r2SCAN meta-GGA predicts that K2HfHF5 (Amm2) has an effective mass of electrons of 1.53 mₑ. mBEEF gives ordered Cs0.5Rb0.5CdSb0.5As0.5 (Imm2) a formation energy of -0.46 eV/atom.